Computed values

CdIn4Sb4S in Cm, #8, Ge-on-Sb substitution (Ge_Sb) (site 4 of 4), 1 in 12 / TM (remark: doubtful: it includes the strain energy of another functional's geometry) / substitution energy 0.91 eV
AgCuAl2Te4 in I-4, #82, Bi-on-Te substitution (Bi_Te), 1 in 16 / DFT-r2SCAN / substitution energy 1.79 eV
ordered Sn0.5Ge0.25Si0.25 in I2_12_12_1, #24, P-on-Sn substitution (P_Sn) (next to 2 Ge and 2 Sn), 1 in 16 / DFT (LDA) (remark: doubtful) / substitution energy 0.42 eV
KTlI2 in R-3m, Pb substituting for Tl, 1 in 7 / DFT-PBEsol / substitution energy 1.66 eV
Ga2Te5 in I4/m, #87, Ta-on-Ga substitution (Ta_Ga), 1 in 8 / DFT-r2SCAN / substitution energy 1.92 eV
B2 NiMn in Pm-3m, Pb substituting for Mn, 1 in 16 / r²SCAN+rVV10 / substitution energy 1.90 eV
MoSi2-type Au2Al in I4/mmm, #139, Co-on-Al substitution (Co_Al), 1 in 9 / DFT-r2SCAN / substitution energy 1.20 eV
MgCd5SeTe5 in Pm, #6, P-on-Se substitution (P_Se), 1 in 4 / DFT (LDA) (remark: doubtful: it includes the strain energy of another functional's geometry) / substitution energy 1.93 eV
TaNbWAl9 in Fmm2, #42, Cd-on-Al substitution (Cd_Al) (next to 8 Al, 2 Nb, 1 Ta and 1 W), 1 in 27 / r²SCAN+SOC / substitution energy 0.91 eV
V5Mn6Ga in C2/m, #12, Sn-on-vanadium substitution (Sn_V) (site 2 of 3), 1 in 10 / DFT-PBEsol (remark: doubtful: it relaxed to a cell whose proportions differ from the given one's by over 8%) / substitution energy 1.47 eV
SnSi3 in P-4m2, Ga substituting for Sn (site 2 of 2), 1 in 6 / DFT-PBEsol / substitution energy -0.12 eV
HfO2 in P42/nmc, Ce substituting for Hf, 1 in 8 / r²SCAN+rVV10 (remark: doubtful: it includes the strain energy of another functional's geometry) / substitution energy 0.86 eV
Sc2Hf2Ir3 in R-3m, #166, Pd-on-Ir substitution (Pd_Ir) (11-fold site), 1 in 21 / optB88-vdW (remark: doubtful: it includes the strain energy of another functional's geometry) / substitution energy 0.96 eV
Zr5Te4 in I4/m, #87, B-on-Te substitution (B_Te), 1 in 12 / MS1 (remark: doubtful: it includes the strain energy of another functional's geometry) / substitution energy 2.89 eV
La5Ni2Al in Fmmm, Cu substituting for Ni, 1 in 8 / DFT (LDA) (remark: doubtful: it includes the strain energy of another functional's geometry) / substitution energy 0.15 eV
Zr3In in P6_3/mmc, #194, Cd-on-In substitution (Cd_In) (site 2 of 2), 1 in 8 / SOGGA11 (remark: doubtful: it includes the strain energy of another functional's geometry) / substitution energy 0.75 eV
cubic BaZrO3, Lu-on-Ba substitution (Lu_Ba), 1 in 8 / r²SCAN+SOC (remark: doubtful) / substitution energy 2.31 eV
Zn2MnPN4 in Fmm2, Al substituting for Zn, 1 in 8 / DFT-r2SCAN / substitution energy -2.86 eV
K2MgH4Cr2O10 in P-1, #2, W-on-Cr substitution (W_Cr), 1 in 6 / DFT-PBEsol (remark: doubtful: the cell isn't fully relaxed) / substitution energy -1.28 eV
TiPd in P4/mmm, #123, Cu-on-Pd substitution (Cu_Pd), 1 in 16 / DFT-PBEsol / substitution energy 1.01 eV
NbIrZn in P-62m, Ga substituting for Zn, 1 in 9 / r²SCAN+SOC (remark: doubtful: it includes the strain energy of another functional's geometry) / substitution energy -0.69 eV
Ba2Au6ZnGa in R-3m, #166, Al-on-Ga substitution (Al_Ga), 1 in 4 / r²SCAN+SOC (remark: doubtful: it includes the strain energy of another functional's geometry) / substitution energy -0.43 eV
CuAlSeTe in Cc, #9, Sb-on-Te substitution (Sb_Te), 1 in 8 / PET-MAD-S 1.6 (machine-learned potential) / substitution energy 1.20 eV
Zr2CuAl5 in Pbam, #55, Hf-on-Zr substitution (Hf_Zr), 1 in 8 / DFT-r2SCAN / substitution energy 0.34 eV